tetragonal FePt₉In₂ in P4/mmm, #123 was studied in r²SCAN, where its C11 equals 298 GPa, its C12 equals 194 GPa, its C13 equals 192 GPa, its C33 equals 294 GPa, its C44 equals 90.8 GPa and its C66 equals 94.5 GPa.

tetragonal Ca₂Pd₄GaGe₃ in P4̄m2, #115 was studied in r²SCAN, where its C11 equals 134 GPa, its C12 equals 61.6 GPa, its C13 equals 97.3 GPa, its C33 equals 136 GPa, its C44 equals 33.6 GPa and its C66 equals 20.8 GPa.

ScIn3S6 in R3 was studied in r²SCAN, where its C11 equals 132 GPa, its C12 equals 71.7 GPa, its C13 equals 58.0 GPa, its C33 equals 122 GPa, its C44 equals 26.8 GPa and its C14 equals 1.2 GPa.

Within r2SCAN+U, orthorhombic KV(HPO₃)₂ in Cmc2₁, #36 is found to have a C11 of 186 GPa, a C12 of 59.7 GPa, a C13 of 23.9 GPa, a C22 of 171 GPa, a C23 of 24.3 GPa and a C33 of 46.3 GPa.

orthorhombic MnInTiS₃ in Cmcm, #63 was studied in r²SCAN, where its C44 equals 22.8 GPa, its C55 equals 36.4 GPa and its C66 equals 22.9 GPa.

CuCNH2S2 in P212121 was studied in r²SCAN, where its C11 equals 82.4 GPa, its C12 equals 18.7 GPa, its C13 equals 21.2 GPa, its C22 equals 36.4 GPa, its C23 equals 18.0 GPa and its C33 equals 59.7 GPa.

monoclinic Cs₂PaF₇ in C2/c, #15 was studied in r²SCAN, where its C46 equals -1.7 GPa.

tetragonal IrAl₅ in I4/mcm, #140 was studied in r²SCAN, where its C11 equals 200 GPa, its C12 equals 53.1 GPa, its C13 equals 72.8 GPa, its C33 equals 303 GPa, its C44 equals 35.3 GPa and its C66 equals 68.6 GPa.

monoclinic AgIn(SO₄)₂ in C2/m, #12 was studied in r²SCAN, where its C44 equals 23.9 GPa, its C55 equals 16.2 GPa, its C66 equals 25.2 GPa, its C15 equals 15.1 GPa, its C25 equals 17.0 GPa and its C35 equals 16.4 GPa.

Within r2SCAN+U, monoclinic BaFe₂F₈ in C2, #5 is found to have a C11 of 104 GPa, a C12 of 45.6 GPa, a C13 of 40.8 GPa, a C22 of 99.8 GPa, a C23 of 45.3 GPa and a C33 of 114 GPa.

Within r²SCAN, Ag3Zn7 in C2/m is found to have a C44 of 50.9 GPa, a C55 of 17.8 GPa, a C66 of 47.8 GPa, a C15 of 11.6 GPa, a C25 of 5.0 GPa and a C35 of -16.3 GPa.

Within r²SCAN, orthorhombic Zr₄AlC₂ in Cmcm, #63 is found to have a C44 of 82.0 GPa, a C55 of 118 GPa and a C66 of 140 GPa.

Within r²SCAN, Ta2O3(SO3)2 in P21/c is found to have a C11 of 122 GPa, a C12 of 51.6 GPa, a C13 of 52.9 GPa, a C22 of 98.9 GPa, a C23 of 57.3 GPa and a C33 of 114 GPa.

orthorhombic GdRhIn₂ in Cmcm, #63 was studied in r²SCAN, where its C11 equals 133 GPa, its C12 equals 68.7 GPa, its C13 equals 96.3 GPa, its C22 equals 130 GPa, its C23 equals 74.2 GPa and its C33 equals 108 GPa.

orthorhombic ScPdAl₄ in Cmcm, #63 was studied in r²SCAN, where its C44 equals 54.5 GPa, its C55 equals 67.7 GPa and its C66 equals 57.1 GPa.

Zr5As2Te4 in R-3m was studied in r2SCAN+rVV10, where its C11 equals 123 GPa, its C12 equals 40.3 GPa, its C13 equals 35.3 GPa, its C33 equals 81.9 GPa, its C44 equals 30.1 GPa and its C14 equals 8.2 GPa.

C2H6O6P2Pu in P21/c was studied in r2SCAN+rVV10, where its C44 equals 19.4 GPa, its C55 equals 7.9 GPa, its C66 equals 6.2 GPa, its C15 equals 1.4 GPa, its C25 equals -4.8 GPa and its C35 equals 0.8 GPa.

monoclinic Cu₃Au₄Al₂ in C2/m, #12 was studied in r²SCAN, where its C46 equals -18.8 GPa.

Hf2Co3Ni in R-3m was studied in r²SCAN, where its C11 equals 315 GPa, its C12 equals 158 GPa, its C13 equals 107 GPa, its C33 equals 247 GPa, its C44 equals 74.2 GPa and its C14 equals 14.8 GPa.

Within r²SCAN, monoclinic Zr₅MoN₆ in C2/m, #12 is found to have a C44 of 187 GPa, a C55 of 184 GPa, a C66 of 141 GPa, a C15 of -56.1 GPa, a C25 of 47.5 GPa and a C35 of -6.8 GPa.

Within r²SCAN, AgAu7Al2 in I4/mmm is found to have a C11 of 150 GPa, a C12 of 104 GPa, a C13 of 118 GPa, a C33 of 146 GPa, a C44 of 35.8 GPa and a C66 of 10.4 GPa.

Within r²SCAN, hexagonal La₃NiAl₃Ge₂ in P6̄2m, #189 is found to have a C11 of 91.6 GPa, a C12 of 58.8 GPa, a C13 of 58.1 GPa, a C33 of 147 GPa and a C44 of 72.9 GPa.

MgZnPdO4 in Imma was studied in r²SCAN, where its C44 equals 83.3 GPa, its C55 equals 70.0 GPa and its C66 equals 51.3 GPa.

Fe2(C2O4)(HPO4)2·2H2O in P-1 was studied in r2SCAN+U+rVV10, where its C44 equals 36.0 GPa, its C55 equals 16.1 GPa, its C66 equals 20.4 GPa, its C14 equals 6.5 GPa, its C15 equals 5.0 GPa and its C16 equals -1.0 GPa.